r2SCAN on HSE06 geometries predicts that the gallium vacancy neighboring the hydrogen interstitial ($\mathrm{V_{Ga}}$–$\mathrm{H_{i}}$) in alpha-GaN (charge -1, spin 1/2, about C1 symmetry, nucleus: Ga with 4 N at 1.93 to 1.95 Å, 1.93 Å from the atom with the most spin) (remark: the isotropic part lacks core polarization; in a test radical the isotropic part was over 25% off the all-electron value) has a Fermi contact term for ⁶⁹Ga of -103 MHz and a ⁶⁹Ga anisotropic hyperfine parameter b (A∥ = a + 2b) of 0.85 MHz.